Relaxed structures from a DFT study of these cases:
- tricarbonyl(trimethylenemethane)ruthenium adsorbed on a full inhibitor layer of pinacolborane (bound by HBpin + H* → BC6H12O2* + H2; 1.7 per nm²) on amorphous Si3N4 with 4.3 NH2 and 4.3 NH per nm²
- the reaction N-H* + Ru(tmm)(CO)3 → N-Ru(CO)3(tmm·H)* (Ru(tmm)(CO)3 = tricarbonyl(trimethylenemethane)ruthenium) at a full inhibitor layer of pinacolborane (bound by HBpin + H* → BC6H12O2* + H2; 1.7 per nm²) on amorphous Si3N4 with 4.3 NH2 and 4.3 NH per nm²
- the reaction [C6H12BO2]* + Ru(tmm)(CO)3 → [C6H12BO2]Ru(tmm)(CO)2* + CO (Ru(tmm)(CO)3 = tricarbonyl(trimethylenemethane)ruthenium) at a full inhibitor layer of pinacolborane (bound by HBpin + H* → BC6H12O2* + H2; 1.7 per nm²) on amorphous Si3N4 with 4.3 NH2 and 4.3 NH per nm²
- the reaction Ru(tmm)(CO)3 → Ru(tmm)(CO)2* + CO (Ru(tmm)(CO)3 = tricarbonyl(trimethylenemethane)ruthenium) at a full inhibitor layer of pinacolborane (bound by HBpin + H* → BC6H12O2* + H2; 1.7 per nm²) on amorphous Si3N4 with 4.3 NH2 and 4.3 NH per nm²
- tricarbonyl(trimethylenemethane)ruthenium adsorbed on a full inhibitor layer of pinacolborane (bound by HBpin + H* → BC6H12O2* + H2; 1.7 per nm²), less one molecule per cell, on amorphous Si3N4 with 4.3 NH2 and 4.3 NH per nm²
- the reaction N-H* + Ru(tmm)(CO)3 → N-Ru(CO)3(tmm·H)* (Ru(tmm)(CO)3 = tricarbonyl(trimethylenemethane)ruthenium) at a full inhibitor layer of pinacolborane (bound by HBpin + H* → BC6H12O2* + H2; 1.7 per nm²), less one molecule per cell, on amorphous Si3N4 with 4.3 NH2 and 4.3 NH per nm²
- the reaction Ru(tmm)(CO)3 → Ru(tmm)(CO)2* + CO (Ru(tmm)(CO)3 = tricarbonyl(trimethylenemethane)ruthenium) at a full inhibitor layer of pinacolborane (bound by HBpin + H* → BC6H12O2* + H2; 1.7 per nm²), less one molecule per cell, on amorphous Si3N4 with 4.3 NH2 and 4.3 NH per nm²
- the reaction [C6H12BO2]* + Ru(tmm)(CO)3 → [C6H12BO2]Ru(tmm)(CO)2* + CO (Ru(tmm)(CO)3 = tricarbonyl(trimethylenemethane)ruthenium) at a full inhibitor layer of pinacolborane (bound by HBpin + H* → BC6H12O2* + H2; 1.7 per nm²), less one molecule per cell, on amorphous Si3N4 with 4.3 NH2 and 4.3 NH per nm²

They can include metastable forms and reference structures, such as a clean host or a free molecule. Learned potentials proposed many of the starting structures, and made any amorphous part.

A slab (B2C19H56N46O7RuSi31), relaxed in r2SCAN+rVV10 with the first 39 atoms held:
162
Lattice="10.7284 0 0 0.5929 10.8538 0 0 0 32.5" pbc="T T F"
H 2.188 4.547 6
H 5.754 2.33 6.18
H 10.494 4.261 6.169
H 3.997 7.335 6.398
H 6.981 8.052 6.418
H 3.483 2.948 6.589
H 6.258 10.457 6.727
H 5.228 4.859 6.786
Si 1.007 4.577 6.898
H 1.956 8.568 7.009
H 10.335 1.802 7.179
N 3.734 6.919 7.282
Si 5.192 1.868 7.478
N 3.711 2.662 7.536
N 8.811 6.255 7.483
H 2.967 10.382 7.474
N 5.474 0.144 7.553
H 8.732 0.884 7.606
H 11.187 8.916 7.608
N 0.959 6.191 7.706
Si 7.428 7.49 7.714
N 8.138 0.096 7.828
Si 4.791 5.75 7.882
Si 2.231 7.385 7.867
N 10.335 8.554 8.019
N 1.193 3.546 8.275
Si 10.277 6.88 8.401
N 3.258 10.443 8.433
Si 10.619 2.415 8.501
N 6.178 6.616 8.522
Si 6.697 0.455 8.707
N 6.376 2.136 8.839
Si 2.889 3.427 8.774
Si 9.291 9.658 8.783
Si 8.696 4.95 8.914
N 7.897 8.588 8.904
N 9.094 3.269 8.985
N 3.942 4.813 9.137
N 2.371 7.853 9.543
Si 2.267 0.797 9.618
N 0.544 1.148 9.579
Si 3.484 9.261 9.629
Si 7.502 3.025 9.845
N 9.797 5.968 9.782
N 7.275 4.737 9.896
N 3.091 2.259 9.992
N 4.975 8.621 10
Si 6.635 8.912 10.038
Si 6.418 6.194 10.215
N 7.102 10.527 10.342
N 9.654 10.535 10.319
Si 3.919 5.09 10.824
N 3.431 10.56 10.806
Si 10.537 0.271 10.917
Si 1.968 7.059 11.101
N 7.032 7.581 11.09
N 5.005 6.281 11.25
N 2.297 5.336 11.281
Si 10.032 5.732 11.436
N 7.803 2.445 11.467
Si 8.424 10.341 11.502
Si 3.674 2.446 11.613
N 4.659 3.787 11.583
Si 4.692 7.939 11.619
N 0.968 9.666 11.607
N 10.516 4.094 11.768
N 11.112 7.043 11.751
N 3.02 7.994 12.148
N 4.747 1.261 12.245
N 10.511 1.345 12.322
Si 9.448 2.767 12.292
N 8.95 8.853 12.335
Si 4.382 10.697 12.261
Si 1.428 4.239 12.378
Si 10.616 8.563 12.376
H 5.099 4.036 12.462
N 8.731 6.016 12.506
Si 7.912 7.495 12.532
Si 6.459 1.764 12.556
N 2.244 2.706 12.563
N 5.26 9.268 12.587
N 7.395 0.377 12.907
Si 2.135 9.356 12.852
H 8.601 5.326 13.238
Si 1.326 1.413 13.251
N 2.942 10.81 13.309
H 5.833 9.121 13.412
H 7.853 10.64 13.717
N 6.211 2.834 13.861
N 9.071 3.246 13.919
N 0.825 8.761 13.888
N 1.268 4.84 13.984
N 7.016 7.621 14.013
H 1.057 5.829 14.065
H 6.9 3.507 14.159
H 6.325 6.902 14.198
H 5.309 2.896 14.309
H 9.904 3.634 14.363
H 8.68 2.53 14.52
H 2.059 4.621 14.576
O 3.639 6.367 14.818
H 7.656 7.691 14.795
N 1.048 1.788 14.914
B 10.957 8.859 15.148
H 0.223 1.37 15.315
O 9.604 8.595 15.344
H 4.837 9.08 15.383
C 3.063 6.974 15.616
O 3.213 2.805 15.66
H 9.262 0.396 15.751
H 3.715 10.47 15.81
B 2.016 2.139 15.891
C 4.185 9.543 16.115
H 5.6 1.83 16.154
H 5.377 4.313 16.238
H 7.74 10.2 16.23
O 0.815 9.295 16.366
H 7.138 8.593 16.625
C 9.285 8.759 16.746
C 9.499 0.317 16.817
C 3.915 2.904 16.942
H 3.949 5.08 16.942
H 8.666 6.715 16.883
C 7.888 9.339 16.88
H 4.465 0.804 17.034
C 4.938 1.781 17.02
C 4.628 4.238 17.029
Ru 2.713 8.154 17.048
H 10.36 0.938 17.067
H 5.368 7.351 17.051
O 1.825 1.875 17.242
C 10.397 9.731 17.211
H 1.735 4.544 17.286
H 10.36 6.965 17.321
H 8.644 0.694 17.379
C 9.357 7.386 17.4
C 4.382 9.248 17.496
C 4.721 7.868 17.753
H 5.548 1.884 17.92
H 7.698 9.645 17.912
C 2.745 2.742 17.962
H 5.146 4.312 17.989
H 2.918 10.697 18.148
C 2.01 4.04 18.217
C 3.403 9.764 18.399
C 1.92 7.192 18.454
H 9.072 7.424 18.452
C 10.702 9.687 18.688
H 1.098 3.836 18.779
H 2.626 4.712 18.806
H 4.802 7.535 18.782
H 0.792 10.364 18.927
H 10.946 8.695 19.048
H 3.669 1.18 19.172
H 9.815 10.031 19.225
C 3.145 2.124 19.287
H 3.46 9.498 19.449
O 1.58 6.722 19.454
H 3.792 2.818 19.829
H 2.255 1.956 19.896
O 4.123 5.464 23.457
C 4.542 6.16 24.235

A slab (B2C18H56N46O6RuSi31), relaxed in r2SCAN+rVV10 with the first 39 atoms held:
160
Lattice="10.7284 0 0 0.5929 10.8538 0 0 0 32.5" pbc="T T F"
H 2.188 4.547 6
H 5.754 2.33 6.18
H 10.494 4.261 6.169
H 3.997 7.335 6.398
H 6.981 8.052 6.418
H 3.483 2.948 6.589
H 6.258 10.457 6.727
H 5.228 4.859 6.786
Si 1.007 4.577 6.898
H 1.956 8.568 7.009
H 10.335 1.802 7.179
N 3.734 6.919 7.282
Si 5.192 1.868 7.478
N 3.711 2.662 7.536
N 8.811 6.255 7.483
H 2.967 10.382 7.474
N 5.474 0.144 7.553
H 8.732 0.884 7.606
H 11.187 8.916 7.608
N 0.959 6.191 7.706
Si 7.428 7.49 7.714
N 8.138 0.096 7.828
Si 4.791 5.75 7.882
Si 2.231 7.385 7.867
N 10.335 8.554 8.019
N 1.193 3.546 8.275
Si 10.277 6.88 8.401
N 3.258 10.443 8.433
Si 10.619 2.415 8.501
N 6.178 6.616 8.522
Si 6.697 0.455 8.707
N 6.376 2.136 8.839
Si 2.889 3.427 8.774
Si 9.291 9.658 8.783
Si 8.696 4.95 8.914
N 7.897 8.588 8.904
N 9.094 3.269 8.985
N 3.942 4.813 9.137
N 2.371 7.853 9.543
Si 2.267 0.797 9.617
N 0.545 1.148 9.578
Si 3.484 9.261 9.629
Si 7.502 3.025 9.846
N 9.797 5.968 9.783
N 7.275 4.737 9.896
N 3.091 2.259 9.993
N 4.975 8.62 10
Si 6.635 8.912 10.038
Si 6.418 6.194 10.215
N 7.102 10.527 10.341
N 9.654 10.537 10.318
Si 3.919 5.09 10.824
N 3.432 10.56 10.805
Si 10.537 0.272 10.916
Si 1.968 7.059 11.1
N 7.032 7.581 11.089
N 2.298 5.337 11.284
N 5.005 6.282 11.25
Si 10.032 5.733 11.437
N 7.803 2.446 11.468
Si 8.424 10.342 11.501
Si 3.673 2.447 11.614
N 4.66 3.788 11.585
Si 4.691 7.94 11.619
N 0.968 9.666 11.603
N 10.516 4.095 11.771
N 0.384 7.044 11.751
N 3.02 7.995 12.147
N 4.747 1.261 12.244
N 10.511 1.345 12.321
Si 9.448 2.767 12.293
N 8.95 8.853 12.333
Si 4.383 10.697 12.26
Si 1.428 4.242 12.382
Si 10.617 8.564 12.374
H 5.098 4.038 12.464
N 8.731 6.018 12.506
Si 7.912 7.497 12.531
Si 6.46 1.764 12.557
N 2.244 2.709 12.566
N 5.259 9.268 12.587
Si 2.135 9.358 12.849
N 7.396 0.376 12.907
Si 1.326 1.414 13.25
H 8.602 5.329 13.24
N 2.942 10.812 13.307
H 5.834 9.122 13.411
H 7.853 10.639 13.716
N 6.21 2.828 13.866
N 9.072 3.242 13.921
N 0.825 8.766 13.886
N 1.266 4.843 13.989
N 7.016 7.625 14.011
H 1.056 5.832 14.067
H 6.898 3.501 14.165
H 6.318 6.91 14.192
H 5.306 2.892 14.31
H 9.906 3.626 14.365
H 8.683 2.522 14.518
H 2.059 4.627 14.58
O 3.62 6.39 14.818
H 7.656 7.684 14.794
N 1.046 1.787 14.913
B 10.955 8.872 15.144
H 0.226 1.359 15.313
O 9.603 8.602 15.34
H 4.828 9.1 15.382
C 3.048 6.999 15.617
H 9.242 0.406 15.734
O 3.205 2.813 15.663
H 3.711 10.492 15.815
B 2.01 2.144 15.892
C 4.179 9.563 16.116
H 5.599 1.856 16.181
H 5.353 4.338 16.239
H 7.722 10.191 16.22
O 0.809 9.321 16.36
H 7.14 8.58 16.625
C 9.285 8.769 16.741
C 9.475 0.334 16.801
C 3.9 2.923 16.948
H 3.92 5.097 16.939
H 8.684 6.719 16.885
C 7.882 9.335 16.875
C 4.928 1.805 17.039
C 4.605 4.261 17.031
H 5.351 7.361 17.049
H 4.459 0.826 17.05
H 10.326 0.967 17.054
Ru 2.704 8.179 17.05
O 1.814 1.884 17.244
C 10.387 9.753 17.202
H 1.716 4.553 17.265
H 10.378 6.984 17.309
H 8.612 0.703 17.357
C 9.372 7.397 17.396
C 4.378 9.265 17.497
C 4.71 7.882 17.751
H 5.527 1.913 17.947
H 7.69 9.643 17.906
C 2.725 2.761 17.962
H 5.122 4.344 17.991
C 1.982 4.057 18.202
H 2.923 10.721 18.155
C 3.404 9.784 18.402
C 1.911 7.221 18.459
H 9.095 7.434 18.45
C 10.696 9.721 18.678
H 1.063 3.85 18.754
H 2.586 4.736 18.795
H 4.79 7.549 18.78
H 0.784 10.404 18.908
H 10.945 8.733 19.045
H 3.644 1.211 19.191
H 9.809 10.067 19.215
C 3.119 2.156 19.295
O 1.573 6.749 19.459
H 3.463 9.517 19.452
H 3.762 2.855 19.834
H 2.224 1.992 19.899

A slab (BC13H45N46O5RuSi31), relaxed in r2SCAN+rVV10 with the first 39 atoms held:
142
Lattice="10.7284 0 0 0.5929 10.8538 0 0 0 27.5" pbc="T T F"
H 2.188 4.547 6
H 5.754 2.33 6.18
H 10.494 4.261 6.169
H 3.997 7.335 6.398
H 6.981 8.052 6.417
H 3.483 2.948 6.589
H 6.258 10.457 6.727
H 5.228 4.859 6.786
Si 1.007 4.577 6.898
H 1.956 8.568 7.009
H 10.335 1.802 7.178
N 3.734 6.919 7.282
Si 5.192 1.868 7.478
N 3.711 2.662 7.536
N 8.811 6.255 7.483
H 2.967 10.382 7.474
N 5.474 0.144 7.553
H 8.732 0.884 7.605
H 11.187 8.916 7.608
N 0.959 6.191 7.706
Si 7.428 7.49 7.714
N 8.138 0.096 7.828
Si 4.791 5.75 7.882
Si 2.231 7.385 7.867
N 10.335 8.554 8.019
N 1.193 3.546 8.275
Si 10.277 6.88 8.401
N 3.258 10.443 8.433
Si 10.619 2.415 8.501
N 6.178 6.616 8.522
Si 6.697 0.455 8.707
N 6.376 2.136 8.839
Si 2.889 3.427 8.774
Si 9.291 9.658 8.783
Si 8.696 4.95 8.914
N 7.897 8.588 8.904
N 9.094 3.269 8.985
N 3.942 4.813 9.137
N 2.371 7.853 9.543
Si 2.271 0.797 9.617
N 0.552 1.143 9.556
Si 3.484 9.262 9.632
Si 7.496 3.028 9.841
N 9.788 5.975 9.784
N 7.276 4.742 9.898
N 3.087 2.262 9.999
N 4.977 8.624 9.997
Si 6.634 8.922 10.036
Si 6.42 6.2 10.22
N 7.104 10.535 10.339
N 9.656 10.546 10.299
Si 3.923 5.081 10.827
N 3.433 10.561 10.813
Si 10.543 0.268 10.888
Si 1.973 7.053 11.098
N 7.004 7.604 11.119
N 5.007 6.276 11.248
N 2.301 5.329 11.288
Si 10.021 5.747 11.438
N 7.786 2.448 11.46
Si 8.437 10.353 11.488
Si 3.653 2.445 11.629
N 4.647 3.779 11.6
Si 4.718 7.941 11.619
N 0.983 9.664 11.572
N 0.388 7.042 11.746
N 10.496 4.109 11.775
N 3.037 7.981 12.145
N 4.734 1.263 12.262
N 10.496 1.349 12.265
Si 9.438 2.756 12.272
N 8.981 8.869 12.3
Si 4.369 10.7 12.283
Si 1.412 4.237 12.367
Si 10.638 8.572 12.367
Si 6.456 1.756 12.549
H 5.112 4.001 12.476
N 8.718 6.04 12.511
Si 7.932 7.541 12.542
N 2.214 2.705 12.576
N 5.235 9.268 12.617
Si 2.143 9.353 12.827
N 7.39 0.37 12.892
H 8.561 5.357 13.241
Si 1.276 1.394 13.262
N 2.918 10.813 13.324
H 5.873 9.157 13.4
H 7.901 10.649 13.719
N 6.226 2.861 13.842
N 9.08 3.19 13.919
N 0.845 8.752 13.856
N 1.24 4.833 13.989
H 0.881 5.78 14.073
N 7.163 7.806 14.062
H 7.056 3.284 14.244
H 9.848 3.736 14.303
H 4.016 6.467 14.356
H 6.515 7.123 14.433
H 8.941 2.392 14.529
H 5.512 2.623 14.514
H 2.082 4.771 14.545
H 5.224 5.077 14.482
H 7.851 8.046 14.773
N 0.862 1.663 14.907
C 4.499 5.716 14.975
H 0.82 2.621 15.226
B 11.155 9.045 15.165
H 1.404 1.089 15.54
O 9.838 8.902 15.608
H 9.434 0.681 15.81
H 7.739 0.151 15.947
C 3.776 5.192 16.094
H 2.448 6.912 16.176
O 1.255 9.526 16.167
O 5.107 9.448 16.288
C 8.698 0.212 16.468
H 5.253 3.659 16.531
C 5.137 8.337 16.559
O 8.09 5.736 16.684
C 2.935 6.138 16.76
C 7.001 6.067 16.811
C 9.735 9.657 16.844
C 4.508 4.319 16.957
Ru 5.139 6.467 16.998
H 7.722 9.069 17.279
H 8.562 0.838 17.352
C 11.203 9.608 17.384
H 0.223 0.886 17.55
H 2.436 5.84 17.674
H 0.425 7.459 17.661
C 8.707 9.005 17.745
H 4.041 3.98 17.874
H 8.937 7.957 17.927
C 0.758 8.351 18.195
C 0.908 10.839 18.156
H 1.834 8.275 18.357
H 1.951 10.728 18.458
H 8.655 9.526 18.704
C 5.147 6.709 18.893
H 10.44 0.107 19.058
H 10.991 8.381 19.166
O 5.127 6.831 20.031

A slab (BC13H45N46O5RuSi31), relaxed in r2SCAN+rVV10 with the first 39 atoms held:
142
Lattice="10.7284 0 0 0.5929 10.8538 0 0 0 27.5" pbc="T T F"
H 2.188 4.547 6
H 5.754 2.33 6.18
H 10.494 4.261 6.169
H 3.997 7.335 6.398
H 6.981 8.052 6.417
H 3.483 2.948 6.589
H 6.258 10.457 6.727
H 5.228 4.859 6.786
Si 1.007 4.577 6.898
H 1.956 8.568 7.009
H 10.335 1.802 7.178
N 3.734 6.919 7.282
Si 5.192 1.868 7.478
N 3.711 2.662 7.536
N 8.811 6.255 7.483
H 2.967 10.382 7.474
N 5.474 0.144 7.553
H 8.732 0.884 7.605
H 11.187 8.916 7.608
N 0.959 6.191 7.706
Si 7.428 7.49 7.714
N 8.138 0.096 7.828
Si 4.791 5.75 7.882
Si 2.231 7.385 7.867
N 10.335 8.554 8.019
N 1.193 3.546 8.275
Si 10.277 6.88 8.401
N 3.258 10.443 8.433
Si 10.619 2.415 8.501
N 6.178 6.616 8.522
Si 6.697 0.455 8.707
N 6.376 2.136 8.839
Si 2.889 3.427 8.774
Si 9.291 9.658 8.783
Si 8.696 4.95 8.914
N 7.897 8.588 8.904
N 9.094 3.269 8.985
N 3.942 4.813 9.137
N 2.371 7.853 9.543
N 0.549 1.137 9.547
Si 2.27 0.797 9.617
Si 3.486 9.261 9.632
Si 7.498 3.029 9.838
N 9.792 5.968 9.781
N 7.276 4.741 9.897
N 3.072 2.269 10.012
N 4.98 8.626 10
Si 6.636 8.921 10.039
Si 6.421 6.2 10.218
N 7.101 10.536 10.341
N 9.65 10.537 10.303
Si 3.921 5.084 10.828
N 3.437 10.563 10.811
Si 10.537 0.27 10.88
Si 1.973 7.056 11.096
N 7.014 7.6 11.115
N 5.008 6.277 11.242
N 2.298 5.331 11.289
Si 10.026 5.752 11.436
N 7.794 2.452 11.456
Si 8.431 10.355 11.497
Si 3.64 2.449 11.647
N 4.629 3.785 11.615
Si 4.714 7.938 11.619
N 0.983 9.676 11.573
N 11.112 7.054 11.729
N 10.507 4.119 11.796
N 3.037 7.986 12.135
N 10.492 1.359 12.244
N 4.733 1.271 12.273
Si 9.442 2.762 12.265
N 8.971 8.873 12.325
Si 4.377 10.702 12.277
Si 1.42 4.246 12.386
Si 10.635 8.579 12.36
Si 6.456 1.773 12.546
H 5.109 4.011 12.482
N 8.728 6.044 12.512
Si 7.924 7.535 12.547
N 2.207 2.703 12.619
N 5.25 9.271 12.606
Si 2.149 9.354 12.82
N 7.386 0.383 12.897
H 8.559 5.351 13.229
Si 1.252 1.37 13.263
N 2.93 10.814 13.323
H 5.829 9.143 13.43
H 7.874 10.66 13.72
N 6.253 2.909 13.807
N 0.859 8.746 13.831
N 9.097 3.195 13.916
N 1.278 4.892 14.002
H 0.886 5.83 14.031
N 7.122 7.739 14.069
H 7.085 3.375 14.151
H 9.855 3.749 14.308
H 6.431 7.049 14.337
H 8.899 2.419 14.537
H 5.56 2.738 14.519
H 2.169 4.935 14.484
O 4.549 5.811 14.737
H 7.819 7.821 14.806
N 0.77 1.497 14.901
B 0.511 8.635 15.177
H 3.409 2.272 15.282
H 0.409 2.35 15.294
H 1.348 0.996 15.558
O 9.988 8.166 15.591
C 4.617 5.131 15.658
H 4.64 1.292 16.238
C 3.929 2.11 16.221
O 1.319 8.961 16.253
H 1.916 3.848 16.453
H 8.262 9.804 16.613
H 9.843 10.602 16.644
H 0.951 6.396 16.88
C 9.884 8.462 17.003
O 7.651 3.306 17.078
C 6.542 3.587 17.118
C 9.228 9.835 17.122
Ru 4.674 3.997 17.194
H 7.999 7.478 17.314
C 3.276 2.473 17.441
C 2.463 3.647 17.367
H 9.394 6.398 17.433
C 0.657 8.471 17.441
C 1.197 7.069 17.704
C 9.03 7.398 17.666
H 2.283 7.124 17.787
H 9.059 10.113 18.164
H 2.037 4.045 18.28
H 0.736 10.429 18.352
C 4.798 5.408 18.479
C 4.084 2.367 18.616
H 0.799 6.648 18.63
C 0.98 9.396 18.596
H 4.805 1.561 18.681
H 9.022 7.529 18.75
H 2.045 9.339 18.822
O 4.844 6.237 19.268
H 11.155 9.105 19.492
H 3.688 2.731 19.556

A slab (BC6H39N46O2Si31), relaxed in r2SCAN+rVV10 with the first 39 atoms held:
125
Lattice="10.7284 0 0 0.5929 10.8538 0 0 0 27.5" pbc="T T F"
H 2.188 4.547 6
H 5.754 2.33 6.18
H 10.494 4.261 6.169
H 3.997 7.335 6.398
H 6.981 8.052 6.417
H 3.483 2.948 6.589
H 6.258 10.457 6.727
H 5.228 4.859 6.786
Si 1.007 4.577 6.898
H 1.956 8.568 7.009
H 10.335 1.802 7.178
N 3.734 6.919 7.282
Si 5.192 1.868 7.478
N 3.711 2.662 7.536
N 8.811 6.255 7.483
H 2.967 10.382 7.474
N 5.474 0.144 7.553
H 8.732 0.884 7.605
H 11.187 8.916 7.608
N 0.959 6.191 7.706
Si 7.428 7.49 7.714
N 8.138 0.096 7.828
Si 4.791 5.75 7.882
Si 2.231 7.385 7.867
N 10.335 8.554 8.019
N 1.193 3.546 8.275
Si 10.277 6.88 8.401
N 3.258 10.443 8.433
Si 10.619 2.415 8.501
N 6.178 6.616 8.522
Si 6.697 0.455 8.707
N 6.376 2.136 8.839
Si 2.889 3.427 8.774
Si 9.291 9.658 8.783
Si 8.696 4.95 8.914
N 7.897 8.588 8.904
N 9.094 3.269 8.985
N 3.942 4.813 9.137
N 2.371 7.853 9.543
Si 2.266 0.795 9.618
N 0.544 1.139 9.558
Si 3.485 9.261 9.63
Si 7.497 3.029 9.838
N 9.797 5.963 9.785
N 7.273 4.739 9.89
N 3.073 2.265 10.005
N 4.978 8.624 10
Si 6.637 8.917 10.04
Si 6.422 6.198 10.218
N 7.098 10.533 10.341
N 9.646 10.533 10.309
Si 3.916 5.091 10.823
N 3.431 10.559 10.809
Si 10.529 0.272 10.89
Si 1.966 7.06 11.092
N 7.023 7.593 11.107
N 5.01 6.277 11.246
N 2.289 5.338 11.262
Si 10.034 5.746 11.446
N 7.788 2.46 11.461
Si 8.423 10.353 11.501
Si 3.643 2.446 11.636
N 4.622 3.789 11.608
Si 4.708 7.938 11.616
N 0.978 9.68 11.586
N 11.11 7.059 11.738
N 10.529 4.117 11.821
N 3.033 7.983 12.141
N 4.736 1.267 12.256
N 10.476 1.353 12.267
Si 9.437 2.779 12.278
N 8.96 8.873 12.339
Si 4.378 10.699 12.27
Si 1.456 4.262 12.401
Si 10.627 8.584 12.37
Si 6.449 1.777 12.546
H 5.092 4.016 12.479
N 8.715 6.024 12.499
Si 7.924 7.519 12.545
N 2.214 2.692 12.607
N 5.257 9.269 12.596
Si 2.146 9.353 12.831
N 7.385 0.391 12.902
Si 1.256 1.382 13.239
H 8.64 5.373 13.272
N 2.936 10.816 13.32
H 5.797 9.122 13.444
H 7.839 10.654 13.711
N 6.207 2.89 13.824
N 0.85 8.755 13.845
N 9.04 3.22 13.915
N 1.472 4.978 13.972
H 1.625 5.976 14.04
N 7.104 7.705 14.063
H 6.971 3.45 14.173
H 9.875 3.557 14.389
H 6.475 6.966 14.351
H 8.661 2.461 14.469
H 5.449 2.75 14.471
H 1.992 4.486 14.682
H 7.782 7.875 14.802
N 0.756 1.727 14.857
H 10.615 1.281 15.119
B 0.548 8.333 15.145
H 1.455 1.478 15.545
O 9.965 8.122 15.575
H 10.737 5.609 15.977
H 8.988 5.764 16.102
O 1.466 8.077 16.148
C 9.929 5.967 16.618
C 10.038 7.466 16.866
H 7.938 7.586 17.298
C 0.723 7.907 17.377
H 10.91 10.003 17.458
H 9.937 5.405 17.554
H 1.586 5.951 17.688
C 8.879 7.947 17.719
H 8.839 9.034 17.762
C 0.702 9.264 18.071
C 1.436 6.881 18.235
H 1.73 9.6 18.21
H 2.412 7.269 18.529
H 8.96 7.556 18.736
H 10.943 9.214 19.047
H 0.865 6.668 19.142

A slab (BC13H45N46O5RuSi31), relaxed in r2SCAN+rVV10 with the first 39 atoms held:
142
Lattice="10.7284 0 0 0.5929 10.8538 0 0 0 27.5" pbc="T T F"
H 2.188 4.547 6
H 5.754 2.33 6.18
H 10.494 4.261 6.169
H 3.997 7.335 6.398
H 6.981 8.052 6.417
H 3.483 2.948 6.589
H 6.258 10.457 6.727
H 5.228 4.859 6.786
Si 1.007 4.577 6.898
H 1.956 8.568 7.009
H 10.335 1.802 7.178
N 3.734 6.919 7.282
Si 5.192 1.868 7.478
N 3.711 2.662 7.536
N 8.811 6.255 7.483
H 2.967 10.382 7.474
N 5.474 0.144 7.553
H 8.732 0.884 7.605
H 11.187 8.916 7.608
N 0.959 6.191 7.706
Si 7.428 7.49 7.714
N 8.138 0.096 7.828
Si 4.791 5.75 7.882
Si 2.231 7.385 7.867
N 10.335 8.554 8.019
N 1.193 3.546 8.275
Si 10.277 6.88 8.401
N 3.258 10.443 8.433
Si 10.619 2.415 8.501
N 6.178 6.616 8.522
Si 6.697 0.455 8.707
N 6.376 2.136 8.839
Si 2.889 3.427 8.774
Si 9.291 9.658 8.783
Si 8.696 4.95 8.914
N 7.897 8.588 8.904
N 9.094 3.269 8.985
N 3.942 4.813 9.137
N 2.371 7.853 9.543
Si 2.27 0.798 9.616
N 0.55 1.148 9.563
Si 3.485 9.26 9.63
Si 7.493 3.03 9.838
N 9.799 5.961 9.787
N 7.272 4.741 9.89
N 3.09 2.267 10.001
N 4.979 8.623 9.997
Si 6.636 8.919 10.041
Si 6.422 6.201 10.22
N 7.101 10.535 10.342
N 9.648 10.541 10.304
Si 3.909 5.097 10.816
N 3.436 10.563 10.804
Si 10.53 0.275 10.891
Si 1.964 7.068 11.096
N 7.016 7.597 11.115
N 5.005 6.278 11.243
N 2.286 5.344 11.262
N 7.766 2.458 11.462
Si 10.034 5.749 11.45
Si 8.43 10.35 11.5
Si 3.638 2.448 11.635
N 4.623 3.803 11.641
Si 4.709 7.942 11.618
N 0.983 9.683 11.58
N 11.108 7.062 11.741
N 10.528 4.12 11.836
N 3.034 7.99 12.14
N 4.729 1.269 12.246
N 10.463 1.355 12.268
Si 9.427 2.78 12.282
N 8.965 8.873 12.321
Si 4.367 10.698 12.267
Si 1.465 4.261 12.397
Si 10.63 8.591 12.372
Si 6.439 1.737 12.532
H 4.892 4.175 12.543
N 8.707 6.026 12.497
N 2.208 2.683 12.584
Si 7.926 7.527 12.551
N 5.252 9.275 12.598
Si 2.14 9.356 12.84
N 7.383 0.378 12.902
Si 1.245 1.391 13.243
H 8.64 5.378 13.274
N 2.925 10.826 13.314
H 5.821 9.137 13.43
H 7.86 10.671 13.736
N 0.842 8.769 13.844
N 8.99 3.249 13.893
N 1.656 4.965 13.949
N 6.238 2.762 13.967
H 5.315 3.175 14.022
H 6.926 3.515 13.985
H 1.479 5.945 14.119
N 7.137 7.75 14.074
H 9.811 3.566 14.4
H 6.52 7.028 14.423
H 8.56 2.533 14.471
H 4.464 0.026 14.841
N 0.747 1.804 14.838
H 1.476 4.389 14.759
C 4.448 5.404 14.796
H 7.826 7.971 14.791
B 0.558 8.299 15.139
H 10.621 1.36 15.151
H 3.52 2.233 15.304
H 1.456 1.642 15.544
O 4.216 6.124 15.632
O 9.984 8.095 15.579
C 5.012 0.076 15.772
H 10.674 5.542 15.876
H 8.928 5.775 16.002
Ru 6.226 1.958 16.088
O 1.496 7.955 16.086
H 6.095 10.016 16.091
C 7.897 1.132 16.229
C 4.005 2.219 16.276
O 8.893 0.57 16.418
C 9.877 5.905 16.525
C 4.532 0.981 16.763
C 10.065 7.382 16.843
C 6.714 3.604 16.852
H 3.685 2.974 16.986
H 7.985 7.571 17.339
C 0.787 7.731 17.333
O 6.938 4.579 17.428
H 9.849 5.296 17.43
H 1.582 5.721 17.474
H 11.077 9.839 17.581
C 8.952 7.874 17.747
H 8.97 8.959 17.839
C 5.38 1.112 17.916
C 1.486 6.617 18.086
C 0.854 9.035 18.116
H 1.902 9.311 18.243
H 5.892 0.23 18.281
H 2.488 6.944 18.368
H 5.128 1.851 18.667
H 9.041 7.431 18.741
H 0.939 6.364 18.996
H 11.129 8.933 19.103
